DFT results

Crystal & Space group & Method & Absorption cross section per particle volume (C_abs/V) for a small sphere immersed in water, 400 to 700 nm [μm²/μm³] & Absorption cross section per particle volume (C_abs/V) for a small sphere immersed in water, 700 to 1350 nm [μm²/μm³] \\
\hline
LaAuZnGa2 & I-4m2 & r2SCAN & 17 & 7.2 \\